Q: What does HSE give for NaCu3SSe (P3m1)?
A: The bulk modulus B is 18 GPa.

Q: What does EAM (force field) give for TaTiMo10 (P-1)?
A: The bulk modulus B is 236 GPa.

Task: estimate the LDA result for AgAlSnS4 (I-4).
Answer: bulk modulus B 40 GPa

Q: What does HSE give for LaSc2Ga3 (P4/mmm)?
A: The bulk modulus B is 71 GPa.

Q: What does LDA give for LiBaSH (P4/nmm)?
A: The bulk modulus B is 38 GPa.

Q: What does GGA-PBEsol give for AlB4P5 (R3m)?
A: The bulk modulus B is 131 GPa.

Task: estimate the MACE-MPA-0 (machine-learned potential) result for Sc4AlC2Sb (P-6m2).
Answer: bulk modulus B 77 GPa

Q: What does N12 give for Al3As2Bi (Imm2)?
A: The bulk modulus B is 62 GPa.

Q: What does MACE-MPA-0 (machine-learned potential) give for TaCu3 (P-6m2)?
A: The bulk modulus B is 116 GPa.

Task: estimate the PET-OMat-S (machine-learned potential) result for TaZnNi (P63/mmc).
Answer: bulk modulus B 176 GPa

Task: estimate the SevenNet-0 (machine-learned potential) result for Al6CuNi5 (Immm).
Answer: bulk modulus B 123 GPa

Q: What does r²SCAN give for Ba3Pd3Zn3AlSi2 (Cm)?
A: The bulk modulus B is 54 GPa.

Q: What does PET-OMAD-S (machine-learned potential) give for NaBSiS4 (I-4)?
A: The bulk modulus B is 43 GPa.

Q: What does MACE-MPA-0 (machine-learned potential) give for IrRh2Pt (I4/mmm)?
A: The bulk modulus B is 311 GPa.

Q: What does PET-OMAD-S+D3(BJ) (machine-learned potential) give for half-Heusler HfRhAs (F-43m)?
A: The bulk modulus B is 176 GPa.

Task: estimate the PET-MAD-S 1.6 (machine-learned potential) result for RuPtAl2 (P4/mmm).
Answer: bulk modulus B 194 GPa

Task: estimate the GGA-PBEsol result for WTiSi4 (P4/nmm).
Answer: bulk modulus B 186 GPa

Task: estimate the MACE-MPA-0 (machine-learned potential) result for Hf3V3C5N (P4/mmm).
Answer: bulk modulus B 257 GPa

Task: estimate the GGA-PBEsol result for Sc3InAl2N6 (P-3m1).
Answer: bulk modulus B 219 GPa

Task: estimate the GGA-PBEsol result for Ba2ZnSi (R3m).
Answer: bulk modulus B 22 GPa

Task: estimate the PET-MAD-S 1.6 (machine-learned potential) result for HfPd2Mg (P63/mmc).
Answer: bulk modulus B 118 GPa

Q: What does GGA-PBEsol give for LaCuGa2Al (I-4m2)?
A: The bulk modulus B is 90 GPa.

Q: What does PET-OMat-S (machine-learned potential) give for LaCoRh (Imma) (remark: not the ground state)?
A: The bulk modulus B is 105 GPa.

Q: What does GGA-PBEsol give for La2AlSi (Amm2)?
A: The bulk modulus B is 57 GPa.

Task: estimate the PET-MAD-S 1.6 (machine-learned potential) result for Pd7In (Fm-3m).
Answer: bulk modulus B 156 GPa

Q: What does HSE give for SrLaAg2Sn2 (P-3m1)?
A: The bulk modulus B is 47 GPa.

Task: estimate the PET-MAD-S 1.6 (machine-learned potential) result for NbMo2C (Cmcm).
Answer: bulk modulus B 228 GPa

Task: estimate the MACE-MPA-0 (machine-learned potential) result for ordered Mg0.5Hg0.5S0.25Se0.75 (P3m1).
Answer: bulk modulus B 44 GPa

Task: estimate the PET-OMAD-S (machine-learned potential) result for SrO (strontium monoxide) (P63/mmc) (wurtzite-type initial configuration).
Answer: bulk modulus B 74 GPa
As measured, SrO (Fm-3m) has a bulk modulus of 88 GPa (ultrasonics).

Q: What does PET-MAD-S 1.6 (machine-learned potential) give for BeHg4S3Te2 (R3m)?
A: The bulk modulus B is 50 GPa.

Task: estimate the PET-OMAD-S+D3(BJ) (machine-learned potential) result for MgHg2Zn3S6 (P3m1).
Answer: bulk modulus B 70 GPa

Q: What does PET-OMat-S (machine-learned potential) give for TiMo5Pt2 (P-4m2)?
A: The bulk modulus B is 233 GPa.